DFT results

Compound & Symmetry & Case & Functional & Remark & Result \\
\hline
CHf$_{4}$O$_{2}$Zr$_{2}$ & C2/m & - & LAK & doubtful: it includes the strain energy of another functional's geometry & formation energy -1.46 eV per atom \\
Pd$_{5}$Ti$_{3}$ & P4/mmm & Be substitutional on Pd (Be$_{Pd}$) (next to 2 Pd and 8 Ti), doped with 10% beryllium & PBEsol & - & density of states within about 0.4 eV of the Fermi level 0.714 states/eV per atom \\
BaGaLiP$_{2}$ (0 0 1) surface & C2/m & 8.3 Å slab & HSE06 & - & ionization potential 3.41 eV \\
MgRhZn & I4mm & Li substituting for Mg, 1 in 9 & HSE06 & doubtful: it includes the strain energy of another functional's geometry & substitution energy 0.38 eV \\
IrMgSc$_{2}$ (1 1 0) surface & P4/mmm & 13.2 Å slab & r2SCAN+SOC & - & surface energy 1.14 J/m² \\
RbSe$_{2}$V & Fddd & neutral Se vacancy (Vac$_{Se}$), 32 atoms per supercell, pure elements as reference & r²SCAN & doubtful: the cell isn't fully relaxed & formation energy 3.10 eV \\
InPd$_{6}$Y$_{2}$ & P-3m1 & - & MACE-MPA-0 (machine-learned potential) & - & shear modulus (Hill average) 19.99 GPa; Young's modulus (Hill average) 56.40 GPa; elastic constant C11 162.8 GPa; elastic constant C12 78.10 GPa; elastic constant C13 86.31 GPa; elastic constant C33 125.7 GPa \\
BiN$_{2}$Sc$_{4}$Sn & P-6m2 & C substitutional on N (C$_{N}$), 1-in-8 replacement & HSE06 & - & substitution energy 1.80 eV \\
YBiO2I2 & - & Te substituting for I (next to 1 Bi, 4 I, 4 O and 4 Y) in a sheet, 1 in 8 & r2SCAN+D3(BJ) & doubtful & computed widest gap near the Fermi level 1.992 eV \\
CGeNb$_{3}$ & Cmcm & - & PBEsol & - & density of states within about 0.4 eV of the Fermi level 0.436 states/eV per atom \\
Pb$_{5}$S$_{2}$SnTe$_{4}$ & Pm & Bi substitutional on Pb (Bi$_{Pb}$) (site 3 of 5), 1-in-10 replacement & r2SCAN-L & doubtful: it includes the strain energy of another functional's geometry & substitution energy 1.24 eV \\
HfNb2Ge & - & (001) film, about 8 Å thick (on the ordered crystal's own axes), with Zr for the outermost Nb & HSE06 & - & computed band gap 0.00 eV \\